Calculated properties

[r2SCAN meta-GGA] Sn at the symmetric (11-22)[1-100] tilt GB in Ru (hcp), on Ru sites, solute coverage 1.06 atoms/nm²: minimum Sn-Ru internuclear distance = 2.69 angstrom, Bader partial charge on the Sn solute = 0.61 e, increase in normal expansion over the pure, solute-free grain boundary = 0.03 angstrom